According to DFT (PBEsol), bcc tungsten (+2.25% uniaxial strain along [110], other dimensions held) has a ρ(300 K) of 6 uOhm cm. When unstrained W (Im-3m) is measured, the resistivity is 5.5 μΩ cm (bulk value).
At the MS1 level, CsRbLi2Br2Cl2 [Amm2, orthorhombic] shows an electron effective mass of 0.46 m₀.
According to PBEsol+D3(BJ), AlBP2 [P-4m2, tetragonal] (-1% uniaxial strain along [110]) has a volume per atom of 15 Å³/atom.
At the HSE06 hybrid DFT level, La2Al3Ge [Pmm2, orthorhombic] shows a calculated band gap of 0.0 eV.